formula	space group	case	functional	remark	result
lanthanum aluminum fluoride (LaAlF6)	Fm-3m	ε_[110] = +2%, uniaxial	rSCAN	-	calculated band gap 7.3 eV
LiNiC2O6	R-3	-	PET-OMat-S (machine-learned potential)	-	stiffness matrix element C44 20.51 GPa; Poisson's ratio ν_H in the Hill approximation 0.234; polycrystalline longitudinal sound velocity 5.778 km/s; S-wave velocity of the polycrystalline material 3.406 km/s; elastic Debye temperature θ_D 528.4 K
Zr3PtS6Se2	P3m1	-	vdW-DF-C09	-	electron effective mass 0.57 m₀
CrNi6Sn	P4/mmm	+2% uniaxial strain along [001]	DFT-PBEsol	-	ΔE vs. the undeformed cell 2.371 meV/atom; stress along the uniaxial loading direction (positive for tension) 3.494 GPa
SrGe2Sb2	R-3m	-	MACE-MPA-0 (machine-learned potential)	-	E_form -0.3 eV per atom
TaSn2S2Se4	Cm	-	r2SCAN+D3(BJ)	-	electronic density of states near the Fermi level (within about 0.2 eV) 0.204 states/eV per atom; G_VRH 18.70 GPa; E_Hill 47.19 GPa; Poisson's ratio ν_H in the Hill approximation 0.262
Cr-Co compound CrCo8	I4/mmm	ε_[100] = +2.4%, uniaxial	DFT (LDA)	doubtful	magnetization M 0.9 μ_B/atom
CO2	Pa-3	ε_[110] = +3%, uniaxial	rev-vdW-DF2	doubtful	harmonic average of the effective mass of holes over crystal directions 4.428 m₀